Calculated properties

In2Ga2Al3Sb7 [Cm] | DFT-r2SCAN | calculated widest gap near the Fermi level: 0.367 eV | calculated gap between filled and empty levels: 0.367 eV
MgZnBi4O12 [Pm] | DFT-PBEsol | volume: 13 Å³ per atom
PtHgSn [F-43m], Zn-for-Pt substitution, 1 in 8 | DFT-PBE | density of states within about 0.4 eV of the Fermi level: 0.391 states/eV per atom
Li2TaNbO6 [R3], Mo-for-Ta substitution, 1 in 4 | DFT-PBE (remark: doubtful) | net spin moment of the cell: 1 μB | largest spin moment on one atom: 0.668 μB
β-disilver selenide(100), 4.5 Å film | DFT-PBEsol | mean distance to the nearest neighbour: 2.524 Å | distance between the film's outermost nuclei: 3.532 Å | shortest distance between two atoms: 2.490 Å
Fe3Co2Ni [P4/mmm], (110) surface, 8.0 Å film | DFT-PBEsol | surface energy: 2.4 J/m²
ordered W0.5Mo0.5Si2(100) [C2/m], 7.8 Å film | DFT-PBEsol | surface energy: 2.7 J/m²
ordered SnSe1.75S0.25 [P3m1] | r²SCAN+rVV10 | volume: 26 Å³ per atom
hcp hafnium metal(10-10), 13.9 Å film | DFT-r2SCAN | work function: 3.9 eV [experimental value: Hf (P63/mmc): work function 3.53 eV (Richardson plot, bulk metal, thermionic emission)]
InP, (110) film, about 8 Å thick, with Sb for the outermost P | PBE+D3 | ionization potential: 4.2 eV
CuAu-type NiPt(110), 17.1 Å film | DFT-PBEsol (remark: doubtful) | net magnetic moment: 0.6 μB per atom
TiWO4 [P-421m], (001) surface, 11.6 Å film | DFT-PBEsol (remark: doubtful: it includes the strain energy of another functional's geometry) | surface energy: 1.7 J/m²
AgCu2AuSn2(100) [I4mm], 6.2 Å film | DFT-PBEsol | mean distance to the nearest neighbour: 2.634 Å | distance between the film's outermost nuclei: 4.180 Å | shortest distance between two atoms: 2.574 Å
WMo2S6 [Cm] | DFT (LDA) | calculated band gap: 0.8 eV
In3P2As [P3m1], neutral In-site vacancy (next to 3 As and 1 P), 24-atom cell | DFT-r2SCAN | calculated widest gap near the Fermi level: 0.624 eV | calculated gap between filled and empty levels: 0.000 eV
Si5C3, atomically thin sheet | DFT-PBEsol | electron affinity: 3.7 eV